## atomic F adsorbed on bare tetragonal SrTiO3(001), TiO2-ended, coverage of 0.83 nm⁻²
rev-vdW-DF2//r²SCAN+rVV10 results
remark: not checked against measurements; a self-trapped state could be lower; the gap nearly closes, so it's sensitive to the cell and method; the real surface's reconstruction is left out
energy of adsorption, negative when adsorption is favorable: -3.81 eV
E<sub>ads</sub> (vs. ½ F<sub>2</sub>): -2.63 eV

## the reaction Al(N(CH3)2)Br* → AlBr* + N(CH3)2* on Al-terminated γ-TiAl(110)
harmonic transition-state theory on rev-vdW-DF2 results
remark: this method missed its lab check on barriers
log10(k<sub>f</sub>/s⁻¹) at 200 °C: 3.8
log10(k<sub>f</sub>/s⁻¹) at 300 °C: 5.5
log10(k<sub>f</sub>/s⁻¹) at 400 °C: 6.6
base-10 logarithm of the per-site reverse rate constant in s⁻¹ at 300 °C and unit coverages: 8.9

## CO on unpassivated AlN(10-10), molecular adsorption, coverage 1.08 nm⁻²
r²SCAN+rVV10 results
total Bader charge summed over the adsorbate atoms, net of nuclear charge: -0.18 e
vacuum-level change caused by the adsorbate: -0.13 eV

## gaseous InH3⁺, doublet, in loosely held pieces, cation of: indium trihydride
ωB97X-D3(BJ) results
harmonic vibrational wavenumber (mode 1 of 6, in increasing order): 238 cm⁻¹
harmonic vibrational wavenumber (mode 2 of 6, in increasing order): 423 cm⁻¹
harmonic vibrational wavenumber (mode 3 of 6, in increasing order): 645 cm⁻¹
harmonic vibrational wavenumber (mode 4 of 6, in increasing order): 657 cm⁻¹
harmonic vibrational wavenumber (mode 5 of 6, in increasing order): 2020 cm⁻¹
harmonic vibrational wavenumber (mode 6 of 6, in increasing order): 2082 cm⁻¹

## bixbyite indium oxide, O<sub>i</sub>–O<sub>i</sub> center, charge 0, C1 symmetry, local vibrational mode: the 2nd highest of 2, mainly a stretch of O-O
r²SCAN results
remark: its lab check passed, but had no case like this
Δω<sub>harm</sub> (¹⁶O → ¹⁸O at both defect O atoms): -25.2 cm⁻¹
Δω<sub>harm</sub> (¹⁶O → ¹⁸O, one O at 1.49 Å from the defect O): -25.9 cm⁻¹

## neutral loss of CO on electron ionization of gaseous CoCl(CO) (products: CoCl⁺ + CO + 2 e⁻)
ωB97M-V//ωB97X-D3(BJ) results
remark: not checked against measurements
thermochemical reaction threshold ΔE(0 K): 10.31 eV

## beta-gallium oxide, Co<sub>Ga</sub>, charge -1, spin 3/2, on the Ga site with 6 O at a mean 2.00 Å, about Cs symmetry, nucleus: O with 3 Ga at 1.84 to 2.03 Å and 1 Co at 2.09 Å, 2.09 Å from the atom with the most spin, mean of 3 alike
r²SCAN on HSE06 geometries results
remark: in a test radical the isotropic part was over 25% off the all-electron value
¹⁷O isotropic hyperfine coupling constant: -13.3 MHz
axial component of the ¹⁷O hyperfine tensor, (A∥ − A<sub>iso</sub>)/2: -2.70 MHz

## gaseous CH3CH2NHCH2CH2
ωB97M-V//ωB97X-D3(BJ) results
remark: not checked against measurements
IP_ad (cation rearranges during geometry optimization): 4.72 eV

## bare Mo(110), reaction BuSH → SBu* + H* (by S-H scission; BuSH = butanethiol), 1.12 nm² cell, gas at 10 Pa
transition-state theory on rev-vdW-DF2//r²SCAN+rVV10 results
remark: this method missed its lab check on sticking probabilities
Arrhenius activation energy referenced to the adsorbed state at 250 °C: 0.13 eV
decadic logarithm of the rate coefficient in s⁻¹ for reaction out of the adsorbed state at 250 °C: 11.1
log10 k<sub>r</sub> (reverse reaction, k<sub>r</sub> in s⁻¹) at 250 °C: -4.7
log10 of the reaction probability per impingement at T = 250 °C: 0.0

## bare W(110), reaction HfCp(NMe2)3 → C11H22HfN3* + H* (by C-H scission; HfCp(NMe2)3 = (cyclopentadienyl)tris(dimethylamido)hafnium) at a full inhibitor layer of diethyl sulfide (bound by Et2S → C2H5S* + C2H5*; 2.7 per nm²), 1.48 nm² cell, gas at 10 Pa
transition-state theory on optB88-vdW//r²SCAN+rVV10 results
remark: not checked against measurements; assumes that the H is carried off; the inhibitors move aside, over an unknown barrier; with estimated vibrations
log10(r<sub>net</sub> / s⁻¹) per site at 150 °C, competing reactions neglected: -14.2
log10(r<sub>net</sub> / s⁻¹) per site at 250 °C, competing reactions neglected: -12.8
log10(r<sub>net</sub> / s⁻¹) per site at 350 °C, competing reactions neglected: -11.9

## AlP (F-43m), Ge on Al's site at the intrinsic stacking fault on (111), charge +1
HSE06 on r²SCAN geometries (VASP) results
remark: not checked against measurements; uncertain by about 0.005 eV from the potential step across the fault
dopant segregation energy at the site closest to the fault plane, taken from the side of the polar fault with the lower dopant energy, negative values meaning segregation is favored: 0.055 eV
minimum segregation energy over sites near the planar fault, for the side of the polar fault on which the defect has the lower energy, negative if bound to the fault: 0.018 eV

## dissociation of adsorbed Ti(NH<sub>3</sub>)Cl into adsorbed Ti(NH<sub>2</sub>)Cl and H on the N/Ti-terminated TiN(100) surface
rev-vdW-DF2 results
remark: this method missed its lab check
E<sub>a</sub> from the adsorbed reactant: 0.39 eV

## simulation model 2 of a non-crystalline SiO<sub>2</sub> layer over non-crystalline InGaZnO<sub>4</sub>, added Mg atom (bonded to 5 O at 1.98 to 2.45 Å; 4.0 Å into the amorphous InGaZnO4 from the interface) at Mg on Ga's site with added H (charge 0; 4.3 Å into the amorphous InGaZnO4 from the interface) in a stack
PBEsol ΔSCF on HSE06 geometries results
remark: atoms' shifts narrowly missed their lab check; one small model of the interface
Mg 2p core-level binding energy referenced to the a-InGaZnO<sub>4</sub> VBM (calibrated against one experimental line): 47.87 eV

## amorphous GaZnO_x (Ga/Zn = 5/1), Ga atom (neighbours O at 1.85, 1.89 and 1.91 Å; nearest metal Ga at 3.04 Å; 1.89 Å from the defect) with the most spin in its sphere at an O vacancy (charge +1; the missing O was bonded to 2 Ga and 1 Zn; nearest metals Ga at 1.9 Å, Ga at 2.0 Å, Zn at 2.5 Å, Ga at 3.0 Å and Ga at 3.2 Å)
HSE06 on r²SCAN geometries results
remark: a learned potential made the glass; this form is never the stable one in HSE06
s-orbital spin population in the atom's PAW sphere: 0.104 electrons
p contribution to the atom's net spin in its projector augmented-wave (PAW) sphere: 0.088 electrons
local d spin magnetization in the PAW sphere: 0.018 electrons

## SnO<sub>2</sub> (tetragonal, P42/mnm) with 2.08% Ti occupancy of the Sn site (5.7×10²⁰ cm⁻³), neutral dopants in a periodic supercell, undoped r2SCAN lattice parameters, without SOC
TASK on r²SCAN geometries results
remark: the same calculation in HSE06 missed its lab check
theoretical doping-induced change in the separation of the host-like conduction and valence band edges: 0.052 eV

## lanthanum-doped GaN, hexagonal BN-like polymorph with planarity enforced, 8.33% cation-site doping, in-plane lattice fixed to that of wurtzite (0001) at -1% biaxial strain, one Ga<sub>44</sub>La<sub>4</sub>N<sub>48</sub> special quasirandom structure
r²SCAN results
remark: not checked against measurements
energy referenced to the wurtzite film: 515.0 meV per formula unit